{"formula": "low-density a-InGaZnO4 model with ρ = 4.75 g·cm⁻³", "case": "In atom (with a share of the trapped electrons; neighbours O at 2.07, 2.30 and 2.31 Å; nearest metal In at 2.80 Å; 1.41 Å from the defect) at an O vacancy holding one H (charge -1; as H on metal; the missing O was bonded to 2 In and 1 Zn; nearest metals In at 1.4 Å, In at 2.4 Å, Zn at 2.6 Å, Ga at 3.1 Å and In at 3.7 Å)", "xc": "r²SCAN", "remark": "a learned potential made the glass; metals trap two of the electrons, and in HSE06 such forms are almost never as stable as charge +1", "sphere-projected s population difference for the same atom (defective minus defect-free)": 0.20}
{"formula": "low quartz (SiO2)", "case": "iridium on the silicon site (Ir(Si)), charge -3, spin 1, about C1 symmetry, nucleus: Si with 3 O at 1.66 to 1.68 Å and 1 Ir at 2.23 Å, 2.23 Å from the atom with the most spin", "xc": "PBEsol on HSE06 geometries", "remark": "the ground state is unsure", "Voronoi atomic spin population ρ [electrons]": -0.001}